Computed values

RPA@r2SCAN predicts that TlZn₂Nb (space group No. 123) has a formation energy of 0.05 eV/atom.
MS2 predicts that Ta2MoWN2 (space group P4mm) (1 + 1 superlattice) (remark: doubtful: it includes the strain energy of another functional's geometry) has a formation energy of -0.78 eV/atom.
WC predicts that full-Heusler Fe₂MnSi has a formation energy of -0.38 eV/atom.
LAK predicts that wolframite-type NbGaO₄ (remark: doubtful: it includes the strain energy of another functional's geometry) has a formation energy of -2.69 eV/atom.
r2SCAN-L gives YSe₂ (space group No. 71) (remark: doubtful: it includes the strain energy of another functional's geometry) a formation energy of -1.70 eV/atom.
PET-OMAD-S (machine-learned potential) predicts that TaCdZnN₃ (space group No. 8) (periodic 2/2 multilayer) has a formation energy of -0.45 eV/atom.
PBEsol gives Ti₄CO₂N (space group No. 123) (periodic 2/2 multilayer) a formation energy of -2.03 eV/atom.
MACE-MPA-0+D3(BJ) (machine-learned potential) predicts that AuLa₂LiO₂TeS (space group No. 25) (periodic 1/1 multilayer) has a formation energy of -2.28 eV/atom.
r2SCAN gives PbSi₅ (space group No. 11) a formation energy of 0.20 eV/atom.
HSE06 predicts that InCuPd₃ (space group No. 15) has a formation energy of -0.51 eV/atom.
HSE06 predicts that GaHg₃Sr₂Ba₂ (space group No. 6) (periodic 2/2 multilayer) has a formation energy of -0.46 eV/atom.
PBEsol predicts that Pt₂Sc₃ (space group No. 164) has a formation energy of -1.04 eV/atom.